First-principles data

zero-bias junction of w-Al₀.₇₅Y₀.₂₅N(0001) with N-terminated NbN(111) on both sides, single-domain film 8 cation planes thick, atomically sharp contacts, less abundant cation ordered in zigzag chains, rock-salt NbN strained to match the film, interface at the tail of the polarization vector; r2SCAN+rVV10 (remark: not checked against measurements; the electrode is strained by up to 7.4%; an electrode reconstructed; the film reconstructed here); areal density of contacts from the film's N to the electrode's Nb 10.7 per nm²; shortest length of contacts from the film's N to the electrode's Nb 2.04 Å; mean length of contacts from the film's N to the electrode's Nb 2.15 Å; areal density of contacts from the film's Y to the electrode's N 2.7 per nm²; shortest length of contacts from the film's Y to the electrode's N 2.26 Å; mean length of contacts from the film's Y to the electrode's N 2.26 Å
a-InGaZnO (In:Ga:Zn = 2:1:2), Zn atom (neighbours O at 1.93, 1.95 and 1.97 Å; H at 1.71 Å; nearest metal Zn at 2.77 Å; 1.71 Å from the defect) at interstitial H (charge -1; as H on metal; nearest metals Zn at 1.7 Å, Zn at 1.7 Å, In at 2.7 Å, In at 3.2 Å and Zn at 3.4 Å); r2SCAN ΔSCF (remark: not checked against measurements; a learned potential made the glass; usually not the lowest form at this charge; without the cell's charged background, about 0.2 eV higher per unit of positive charge); core-level Zn 2p binding-energy shift (relative to its element's mean in the defect-free film) -0.72 eV
InGaZnO₄ (IGZO) (space group P2/m), magnesium–fluorine complex (Mg_Zn–Fᵢ), row-wise ordering of Ga and Zn, pseudo-C1 defect with charge q = 0 and electron spin S = 1/2; DD-PBE0 on HSE06 geometries (remark: a lower, rearranged state exists); net spin on all the F atoms 0.03 electrons; net spin on all the Ga atoms -0.01 electrons; net spin on all the In atoms 0.00 electrons; net spin on all the Mg atoms 0.00 electrons; net spin on all the O atoms 0.98 electrons; net spin on all the Zn atoms 0.00 electrons
4H-silicon carbide, titanium interstitial defect (Tiᵢ), 4H polytype, charge +2, spin 1, about C3v symmetry, nucleus: Si with 4 C at 1.84 to 1.97 Å and 1 Ti at 2.52 Å, 2.52 Å from the atom with the most spin, mean of 3 alike; DFT-HSE06 (remark: the isotropic part lacks core polarization); principal ²⁹Si hyperfine value (smallest in size) 8.82 MHz; principal ²⁹Si hyperfine value (middle in size) 9.03 MHz; principal ²⁹Si hyperfine value (largest in size) 9.76 MHz
clean W(110), triethylaluminium adsorbed, 1.13 nm² supercell, gas pressure 10 Pa; transition-state theory on rev-vdW-DF2//r2SCAN+rVV10 (remark: this method missed its lab check on desorption; a lower, reacted state exists); log10 of the equilibrium fractional coverage by the intact molecule, ignoring reactions (250 °C) 0.0
adsorbate-free amorphous HfO₂, reaction Hf(acac)3* + Hacac(g) → Hf(acac)4* + H* (on O) at a top Hf atom (originally bonded to 5 O), 1.19 nm² surface cell; r2SCAN+rVV10 (remark: not checked against measurements; a state may be metastable; crowded by its periodic images; one patch of a glass that a learned potential made); reaction energy of the ligand's uptake -0.82 eV
Hf(NMe2)4 adsorbed on hydroxylated wurtzite ZnO(0001), with 5.6 bridging OH per nm², adsorbed as the whole molecule, 0.92 per square nanometre; ωB97M-V//r2SCAN+rVV10 (remark: not checked against measurements; the slab has an unscreened polarization field; a bond of the surface opens); adsorption energy (negative if bound) -3.51 eV
gas-phase ion-pair formation e⁻ + PH(iPr) → P(iPr)⁺ (rearranged) + H⁻ + e⁻; PBE0-D3(BJ)//ωB97X-D3(BJ) (remark: not checked against measurements); thermochemical threshold energy at 0 K 10.43 eV
initially bare MgO(100), after adsorbing 5.7 HF per nm², 1.41 nm² cell; r2SCAN+rVV10 (remark: a rebuilt layer, which a real surface needn't reach); mean Bader charge (added H bonded to 1 O) 0.59 e; mean H-O bond length (added H bonded to 1 O) 0.958 Å
bare, unpassivated (110) NiAl, Ga atom (bonded to 3 C, and to Ni and 2 Al of the surface) of intact adsorbed GaEt3, θ = 1.08 nm⁻²; r2SCAN ΔSCF on r2SCAN+rVV10 geometries (remark: not checked against measurements; at best metastable, as a reacted form is lower); core-level Ga 2p3/2 binding-energy shift (relative to Ga bonded to 3 C in gaseous GaEt3, after adding the adsorbate-free surface's work function) -1.97 eV; initial-state part of the Ga 2p3/2 shift (relative to Ga bonded to 3 C in gaseous GaEt3, after adding the adsorbate-free surface's work function) 0.71 eV; final-state (screening) part of the Ga 2p3/2 shift (relative to Ga bonded to 3 C in gaseous GaEt3, after adding the adsorbate-free surface's work function) -2.68 eV
gas-phase dissociative electron attachment e⁻ + ZnH(OMe) → Zn(OMe)⁻ + H; PBE0-D3(BJ)//ωB97X-D3(BJ) (remark: not checked against measurements); thermochemical threshold energy at 0 K 1.69 eV
Mo(cyclo[C(CHCH3)CHCHCHCHCH]) adsorbed on Mo(111); r2SCAN+rVV10//rev-vdW-DF2 (remark: the same calculation in rev-vdW-DF2 missed its lab check); formation energy (against Mo(s), CH4(g) and H2(g)) 6.28 eV
polar orthorhombic (space group No. 29) HfO₂ with Si on 6.25% of cation sites, the dopants arranged to fill adjacent cation planes normal to c in turn, unstressed, Hf₃₀Si₂O₆₄ simulation cell, polarization switching of 32 f.u. along the lowest unconstrained path identified; DFT (LDA) (remark: not checked against measurements); switching barrier 11.5 meV per formula unit
gaseous SiCpF3, name: (cyclopentadienyl)trifluorosilane; ωB97M-V//ωB97X-D3(BJ) (remark: not checked against measurements); vertical ionization energy 8.98 eV; adiabatic ionization energy 8.63 eV
CH₃N(ads) → CH₃(ads) + N(ads) on Ni-terminated δ-Ni₂Si(100) (axes b < a < c); harmonic transition-state theory on rev-vdW-DF2 (remark: this method missed its lab check on barriers); log10 of the forward rate constant in s⁻¹ (200 °C) -1.1; log10 of the forward rate constant in s⁻¹ (300 °C) 1.4; log10 of the forward rate constant in s⁻¹ (400 °C) 3.2; log10 of the backward rate constant in s⁻¹ (300 °C, per site at unit coverages) 4.0
O vacancy holding one H in amorphous In-Zn oxide (In:Zn = 1:3), mean of the values at the individual sites; DFT-HSE06 (remark: a learned potential made the glass; not checked against measurements; in r2SCAN it would probably ionise first at some sites); lowest single-hop barrier (charge +1, from H on metal to a hydroxyl) 1.23 eV
Fe + Ge system (two neutral atoms in free space), lowest-energy electronic solution found, head-on encounter, energy as ECM; scalar-relativistic ωB97M-V (remark: not checked against measurements); distance of closest approach (at 1000 eV) 0.541 Å; distance of closest approach (at 3000 eV) 0.3837 Å
a-InGaZnO (In:Ga:Zn = 1:3:2), H atom (of a hydroxyl; nearest O at 1.007 and 1.65 Å; its O has Ga at 1.88 Å (which has 4 O), In at 2.14 Å (5 O)) at interstitial H (charge +1; as a hydroxyl; nearest metals Ga at 2.4 Å, In at 2.7 Å, In at 2.7 Å, Ga at 3.0 Å and Zn at 3.3 Å); LAK on r2SCAN geometries (remark: such values missed their lab check, which had only other elements; a learned potential made the glass); quadrupole coupling C_Q of ²H 0.175 MHz; field-gradient asymmetry η 0.08
gaseous ScCl3(SMe2)⁻, doublet, anion of: trichloro(dimethyl sulfide)scandium; ωB97X-D3(BJ); Hirshfeld charge on the Sc atom 0.14 e; least positive Hirshfeld charge on one Cl atom -0.42 e; most positive Hirshfeld charge on one Cl atom -0.38 e; Hirshfeld charge on the dimethyl sulfide ligand 0.07 e; Hirshfeld spin population on the Sc atom 0.83; lowest Hirshfeld spin population on one Cl atom 0.01
Hf(OiPr)4 adsorbed on bare Co(0001), adsorbed as the whole molecule, 0.68 per square nanometre; r2SCAN+rVV10; shortest bond from adsorbate Hf to surface Co 2.64 Å; shortest bond from adsorbate O to surface Co 1.97 Å; largest change in Hf-O bond length on adsorption 0.280 Å; largest change in C-O bond length on adsorption 0.049 Å; largest change in C-H bond length on adsorption 0.016 Å
MoOCl₄ on the Mo/Si-terminated (110) surface of tetragonal MoSi₂; r2SCAN+rVV10//rev-vdW-DF2 (remark: the same calculation in rev-vdW-DF2 missed its lab check on binding energies); harmonic free energy of adsorption at 10 Pa (200 °C) -3.77 eV; harmonic free energy of adsorption at 10 Pa (300 °C) -3.49 eV; harmonic free energy of adsorption at 10 Pa (400 °C) -3.22 eV
SiCH₃* dissociation to CH₃* and Si* on CoSi(100) with mixed Co/Si termination; optB88-vdW//rev-vdW-DF2 (remark: not checked against measurements); reaction energy (each species adsorbed separately) 0.20 eV
Ni₃Si (trinickel silicide) (space group Pm3̄m); RPBE on rescaled r2SCAN geometries; formation energy -0.4 eV per atom; vs experiment: formation enthalpy = -35.5 kcal/mol (β', cubic)
pristine (111) face of Cu₂O, ordered monolayer of the sulfonic acid C12H26O3S (R-SO3H → RSO3* + H*, R = dodecyl, H* on a surface anion), packing density 4.84 molecules/nm², 3 per supercell; rev-vdW-DF2 (remark: this kind of calculation missed its lab check; such changes were mostly too negative; a non-stoichiometric surface may be more stable; not every molecule is bonded to the surface; protons moved, so the layer isn't quite the equation's product; includes a rearrangement of the surface); change in work function on coating (the step in the vacuum level, with no band bending) -0.42 eV
germanium-doped ZrO₂ in the polar Pca2_1 phase, Ge on 6.25% of cation sites, (001) film with εxx = εyy = -2% in the film plane, one Zr₃₀Ge₂O₆₄ SQS supercell, all polar units switched together via the tetragonal phase; HSE06 on r2SCAN+rVV10 geometries; calculated band gap (at the transition state) 5.6 eV
TiO₂ in the α-PbO₂ structure with 4 Ti replaced by Sn in a cell of 8 formula units, quasi-random site occupation (one cell), zero-stress geometry; DFT (LDA) (remark: the same calculation in r2SCAN+rVV10 missed its lab check; these methods wrongly put other TiO2 phases below rutile; the α-PbO2-type cell's phonons weren't tested); energy relative to the rutile phase -23.4 meV per formula unit
surface-bound SiCl₂N(CH₃)₂ on IrSi (011) in the b < a < c axis setting, Si-terminated; RPBE//rev-vdW-DF2 (remark: the same calculation in rev-vdW-DF2 missed its lab check); formation energy (against CH4(g), NH3(g), SiH4(g), HCl(g) and H2(g)) -0.56 eV
the gas-phase reaction Mo(OtBu)6 → Mo(OtBu)5 + OtBu; PBE0-D3(BJ) (remark: not checked against measurements); bond dissociation enthalpy at 298 K 188.1 kJ/mol; reaction entropy at 298 K and 1 bar 223 J/(mol K)
gas-phase reaction TiCp(OMe)3 + HF → TiCpF(OMe)2 + MeOH; ωB97M(2)//PBE0-D3(BJ) (remark: not checked against measurements); reaction enthalpy at 298 K -45.0 kJ/mol
hydroxylated α-cristobalite SiO₂(101) (single silanols, 4.9 OH/nm²), reaction O-AlMe2* + OH → O-AlMe(OH)* + Me (ligand's substitution by a radical; following O-H* + AlMe3 → O-AlMe2* + CH4; the grafted Al is bonded to one O and one OH of the surface), 1.63 nm² supercell; r2SCAN+rVV10 (remark: so low a frequency is only rough); lower bound on the transition state's imaginary frequency 71 cm-1
regular silicon-silicon bond near the interface of Si₄O₅N₂ on Si(001), 0.1 Å into the amorphous Si4O5N2 from interface 2, total charge 0, reaction: Si-Si + HF → Si-F + H-Si; r2SCAN + harmonic transition-state theory (remark: one path at one site in one model; only H's modes are counted; no tunnelling; not checked against measurements); kinetic isotope effect on the reverse rate, hydrogen over deuterium (at 125 °C) 2.6; kinetic isotope effect on the reverse rate, hydrogen over deuterium (at 400 °C) 1.9
In-on-Al substitutional defect near the amorphous Al₂O₃/amorphous InGaZn₄O₇ heterointerface, 0.2 Å deep in the a-InGaZn₄O₇ layer measured from interface 1, bonded to 5 O; DFT-HSE06 (remark: one site in one model); net spin moment (charge state 0) 0.00 μB; length of the In atom's shortest bond, to O (charge state 0) 1.998 Å; intrinsic atomic orbital (IAO) charge of the In atom (charge state 0) 1.21 e